Computed values

PBE0-D3(BJ)//ωB97X-D3(BJ) predicts that the gas-phase dissociative electron attachment e⁻ + nPrCHO → CH2CH2CHO⁻ + CH3 (parent molecule: butanal) (remark: not checked against measurements) has a 0 K thermochemical threshold energy of 3.06 eV.